HISS run on carbon (C) in Fd-3m, Mg(C) center, μ_tot(q = -1) = 1 μB, μ_tot(q = -2) = 0 μB (remark: such values missed their lab check) finished: vertical emission energy for radiative capture of an electron by the defect in charge state -1 = 2.57 eV, vertical defect-to-conduction-band transition energy, initial charge -2 = 2.93 eV, E_em for hole capture at q = -2 (vertical, if radiative) = 3.09 eV, vertical absorption energy for exciting a valence band electron to the defect at charge -1 = 3.45 eV
HSE06 on r²SCAN geometries run on In-Ga-O in the amorphous phase (In:Ga at. ratio 1:2), O atom (bonded to 3 Ga; 2.31 Å from the defect) at an O vacancy holding two H (charge 0; as two H on metals; the missing O was bonded to 2 Ga; nearest metals Ga at 1.7 Å, Ga at 1.9 Å, Ga at 2.6 Å, In at 3.4 Å and In at 3.5 Å) (remark: such values missed their lab check; a learned potential made the glass; includes a lasting rearrangement of the glass) finished: C_Q(¹⁷O) = 4.83 MHz
BEEF-vdW on rev-vdW-DF2 geometries run on bare Ta(110) surface, ordered monolayer of the phosphonic acid C10H6F17O3P (R-PO(OH)2 → RPO3* + H2, R = 1H,1H,2H,2H-perfluorodecyl) (remark: not checked against measurements; a small difference, which magnifies errors) finished: reaction energy per additional molecule as coverage goes from 2.61 to 3.26 nm⁻² (negative if favourable) = -5.9 eV, reaction energy per additional molecule as coverage goes from 3.26 to 3.72 nm⁻² (negative if favourable) = -3.1 eV
G0W0@ωB97X-D3(BJ)//ωB97X-D3(BJ) run on gaseous RhBr4, name: rhodium tetrabromide (remark: not checked against measurements) finished: binding energy of occupied level 13, counted from the highest, with levels of like energy grouped = 13.2 eV, binding energy of occupied level 14, counted from the highest, with levels of like energy grouped = 13.5 eV, binding energy of occupied level 15, counted from the highest, with levels of like energy grouped = 13.5 eV, binding energy of occupied level 16, counted from the highest, with levels of like energy grouped = 13.6 eV, binding energy of occupied level 17, counted from the highest, with levels of like energy grouped = 13.7 eV, binding energy of occupied level 18, counted from the highest, with levels of like energy grouped = 14.0 eV
harmonic transition-state theory on RPBE//rev-vdW-DF2 run on reaction Ir(CH2CHCHCH2)(Cp)* → Ir(CH2CHCHCH2)* + (Cp)* on Ir(111) precovered with 5.6 CO per nm², supercell area of 1.61 nm² (remark: the saddle is mainly another motion than the bond's breaking; may be too fast, as any rise to the separated fragments isn't counted; the reactant is unbound in this method, so this means little) finished: log10 of the rate constant of the forward reaction in s⁻¹ at 200 °C = -6.4, log10 of the rate constant of the forward reaction in s⁻¹ at 300 °C = -3.3, log10 of the rate constant of the forward reaction in s⁻¹ at 400 °C = -1.1
ωB97M-V/C-PCM//B3LYP-D4 run on the aqueous oxidation of the Si-Ge bond of SiH(GeH3)(OH)-GeH3 (a cluster model of SiGe) by H2O2 with F⁻, 3 further explicit waters, etchant at 1 mol/L, its parts already together, multistep oxidation (remark: this method missed its lab check) finished: Gibbs free energy of the reactant complex relative to the separated reactants at 25 °C = 13.4 kJ mol⁻¹, relative Gibbs energy of TS1 (Si-O bond forming and H transfer, 25 °C, separated reactants taken as zero) = 48.0 kJ mol⁻¹, relative Gibbs energy of the intermediate adduct (25 °C, separated reactants taken as zero) = 38.3 kJ mol⁻¹, ΔG(TS2) vs. separated reactants, Ge–O bond forming, Si–Ge and O–O bonds breaking, 2 H transfers, T = 25 °C = 59.8 kJ mol⁻¹, relative free energy of the product complex (PC) at 25 °C, with the sum of the isolated reactants set to zero = -434.1 kJ mol⁻¹
HSE06 on r²SCAN+rVV10 geometries run on Al0.75Sc0.25N in the flat-layer P6_3/mmc-type hexagonal structure (planarity imposed), with Zn on 4.17% and Zr on 4.17% of cation sites, zero pressure, one Al32Sc12Zr2Zn2N48 SQS (remark: not checked against measurements) finished: ΔE relative to wurtzite = 93.3 meV per formula unit
r²SCAN run on Sc-doped Σ13 (431)[-111] symmetric tilt grain boundary in bcc Mo, energetically preferred site, 1.01 nm² of boundary area per solute atom finished: nearest Mo neighbour distance from the Sc solute = 2.79 Å, net atomic charge of the Sc solute (Bader) = 1.45 e, Voronoi volume of the Sc solute = 18.9 Å^3